Calculated properties

[DFT-r2SCAN] Hf2Ni2GaBi (010) surface in I-42d, no. 122, film thickness 8.5 Å: surface energy γ = 1.84 J/m^2